Simulation summary

| crystal | space group | system | functional | remark | result |
|---|---|---|---|---|---|
| Ru-Pt-Pd compound Ru$_2$PtPd | P4/mmm, tetragonal | in the unit cell of Fe$_2$PtPd | PBEsol | without LO-TO splitting | top optical phonon 255 cm-1 |
| Lu2CuAl3 | P3m1 | on the lattice of Y2CuAl3 | PBEsol | - | mean distance to the nearest neighbour 2.719 Å; mean distance from the Lu site to its 14 nearest neighbours 3.179 Å |
| SnHf$_2$GeO$_8$ | I-4m2, tetragonal | - | RPA@r2SCAN | - | energy of formation -2.69 eV/atom |
| NbVF6 | I4/mmm | +1.5% biaxial strain in the (001) plane | WC | - | net moment 0.00 μB/atom |